{"formula": "cubic SnAlNiMn", "sg": "F-43m", "xc": "DFT-PBEsol", "net moment [μB/atom]": 0.90}
{"formula": "tetragonal SnFe2PbO6", "sg": "P4/mmm", "xc": "DFT (LDA)", "net moment [μB/atom]": 0.67}